Simulation summary

rhombohedral ZnPb4Se2Te3 [R3m, rhombohedral] by HSE06 → computed lowest direct band-gap energy E_dir 1.228 eV
SiGe [P-3m1] by HSE06 → computed lowest direct band-gap energy E_dir 0.812 eV
tetragonal Al6GaBN8 [P-4m2, tetragonal] by HSE06 → computed lowest direct band-gap energy E_dir 4.500 eV
tetragonal TaNaCs2Se4 [I-42m, tetragonal] by r2SCANh → computed lowest direct band-gap energy E_dir 2.999 eV
tetragonal Al5P2As3 [I-4m2, tetragonal], -2% (110) biaxial strain by PBE0 → computed lowest direct band-gap energy E_dir 2.753 eV
rhombohedral SrClBr [R-3m, rhombohedral], -0.5% (11-20) biaxial strain by HSE06 → computed lowest direct band-gap energy E_dir 6.162 eV
zinc-blende ZnS [F-43m, cubic], +0.5% (111) biaxial strain by ωB97X → computed lowest direct band-gap energy E_dir 7.960 eV; vs observed: unstrained ZnS (zincblende, F-43m): band gap 3.7 eV (300 K)
orthorhombic MgCa2S3 [Immm, orthorhombic] by r²SCAN → computed lowest direct band-gap energy E_dir 3.663 eV
trigonal Al4GaInP6 [P3m1, trigonal], -1% (0001) biaxial strain by revPBE0 → computed lowest direct band-gap energy E_dir 3.202 eV
rhombohedral BiRbTe2 [R-3m, rhombohedral] by TASK → computed lowest direct band-gap energy E_dir 2.182 eV
half-Heusler CdLiSb by HSE06 → computed lowest direct band-gap energy E_dir 1.031 eV
tetragonal NbHf2LaO8 [I-4, tetragonal] by HSE06 → computed lowest direct band-gap energy E_dir 5.153 eV
trigonal Mg5CdS4Te2 [P3m1, trigonal] by HSE06 → computed lowest direct band-gap energy E_dir 1.979 eV, direction-averaged hole mass m_h (harmonic mean) 0.497 m0
AuI [C2/m] by optB88-vdW → computed lowest direct band-gap energy E_dir 1.334 eV
rhombohedral SnHgPb2Se4 [R-3m, rhombohedral] by HSE06 → computed lowest direct band-gap energy E_dir 0.556 eV
CsRbSe [F-43m] by DD-RSH-CAM → computed lowest direct band-gap energy E_dir 4.143 eV